First-principles data

Formula & Symmetry & Case & experimental value & Theory & Remark & Result \\
\hline
InGaSe$_{2}$ & R3m, No. 160 & two-dimensional crystal, 2-layer-thick film & - & r2SCAN & doubtful: it includes the strain energy of another functional's geometry & cleavage energy 0.03 J/m2 \\
GeSi$_{3}$O$_{8}$ & Cmmm, No. 65 & neutral vacant O site (site 3 of 3), 24-site supercell & - & r2SCAN & - & mean outward shift of the defect site's first shell of neighbours -0.029 Å; largest shift of a host atom 0.079 Å \\
MgLuLi$_{2}$ & Fm$\bar{3}$m, No. 225 & (110) face, thickness t = 5.0 Å & - & WC & - & work function 2.60 eV \\
Sb$_{2}$OS$_{2}$ & C2/m, No. 12 & two-dimensional crystal, 2-layer-thick film & - & r²SCAN+D3(BJ) & - & calculated smallest direct gap 1.930 eV \\
Al2GaP2As & P3m1 & (11-20) surface, 5.9 Å film & - & PBEsol & - & surface energy 0.93 J/m2 \\
In$_{2}$SeS & Pmn2$_{1}$, No. 31 & (100) face, thickness t = 8.1 Å & - & PBEsol+D3 & - & electron affinity 4.41 eV \\
bcc Ta & - & (111) face, thickness t = 6.7 Å & Ta (bcc, Im-3m): mean surface energy 2.9 J/m² (value for 0 K) & PBE & - & surface energy 2.79 J/m2 \\
PdNiGeSi & P21/m & (001) surface, 12.0 Å film & - & PBEsol & - & density of states within about 0.2 eV of the Fermi level 0.390 states/eV per atom \\
MgMnMo$_{2}$N$_{4}$ & P$\bar{3}$m1, No. 164 & C replacing N (next to 3 Mn and 3 Mo), 6.25% C substitution & - & r2SCAN & - & lattice constant a 2.911 Å; lattice constant c 10.90 Å; mean distance from the doped site to its 6 nearest neighbours 2.148 Å; change in volume per atom -0.467 % \\
Al$_{2}$AsP & Cm, No. 8 & - & - & PBEsol & - & hole mass (harmonic mean over directions) 0.361 m_e; energy of mixing from AlAs and AlP in the P63mc structure 6.842 meV/atom \\
Al4SiO8 & C2/m & (001) surface, 7.4 Å film & - & rigid-ion Morse (force field) & - & surface energy 2.36 J/m2 \\
RbLaS2 & R-3m & (11-20) surface, 8.5 Å thick & - & optB88-vdW & - & electron affinity 2.04 eV \\
SrCaSbI & P4/mmm & (110) surface, 6.6 Å film & - & PBE+D4 & - & ionization energy 3.95 eV \\
WO$_{3}$ & Cmcm, No. 63 & neutral vacant O site (next to 1 W), 32-site supercell & - & r2SCAN & - & largest shift of a host atom 0.416 Å \\
InGaSSe & P$\bar{3}$m1, No. 164 & two-dimensional crystal, 3-layer-thick film & - & PBE+D3(BJ) & - & ionization energy 5.72 eV \\
In4As3P & P-43m & Si substituting for As, 1 in 12 & - & PET-OMAD-S (machine-learned potential) & - & substitution energy 1.30 eV \\
antifluorite potassium hexachloroplatinate(IV) & - & - & - & HSE06@PBE & - & calculated widest gap near the Fermi level 3.195 eV; calculated gap between filled and empty levels 3.195 eV \\
TiTaAl$_{2}$ & C2/m, No. 12 & Pb replacing Al (next to 4 Al, 5 Ta and 3 Ti), on 1 of 18 sublattice sites & - & LDA & - & density of states within about 0.4 eV of the Fermi level 0.586 states/eV per atom \\
B2 IrAl & - & (110) face, thickness t = 6.3 Å & - & PBEsol & - & density of states within about 0.2 eV of the Fermi level 0.505 states/eV per atom \\
MgSc & R$\bar{3}$m, No. 166 & - & - & PBE & - & density of states within about 0.4 eV of the Fermi level 1.070 states/eV per atom \\
HfVTi$_{2}$Si$_{8}$ & Cm, No. 8 & - & - & PBEsol & - & volume 14.1 Å³/atom \\
Ga$_{2}$NAs & P3m1, No. 156 & (11$\bar{2}$0) face, thickness t = 5.4 Å & - & PBEsol & - & surface energy 0.42 J/m2 \\
Mg$_{3}$Zn$_{2}$O$_{5}$ & I4/mmm, No. 139 & (110) face, thickness t = 4.2 Å & - & B3LYP & - & calculated smallest direct gap 4.386 eV \\
PdCoOSe & R3m, No. 160 & - & - & PBE & - & density of states within about 0.2 eV of the Fermi level 0.695 states/eV per atom; mean Fermi velocity 1.984 10⁵ m/s \\
LiSbS$_{2}$ & P2$_{1}$/m, No. 11 & - & - & PW91 & - & volume 21.8 Å³/atom \\
HfTiO4 & I-4m2 & (100) surface, 3.9 Å film & - & PBEsol & - & electron affinity 3.47 eV \\
GaBP$_{2}$ & R3m, No. 160 & (11$\bar{2}$0) face, thickness t = 7.1 Å & - & LDA & - & ionization energy 5.58 eV \\
MgZnSe$_{2}$ & - & thin film exposing the (11$\bar{2}$0) face, t ≈ 10 Å, outermost Se atoms replaced with Te & - & PBE & - & electron affinity 3.39 eV \\
In2TeSe & R3m & sheet, 2 layers & - & revPBE+D3 & doubtful & ionization energy 5.65 eV \\
CoNi$_{4}$Si$_{10}$ & Immm, No. 71 & Cu replacing Ni (site 1 of 2), 12.5% Cu substitution & - & PBE+rVV10L & - & density of states within about 0.4 eV of the Fermi level 0.264 states/eV per atom \\
BiSbS$_{3}$ & C2/m, No. 12 & two-dimensional crystal, 1L & - & PBE+D3 & - & calculated band gap 1.25 eV \\
w-BN & P63mc & (10-10) surface, 4.4 Å film & - & optB88-vdW & - & ionization energy 5.98 eV \\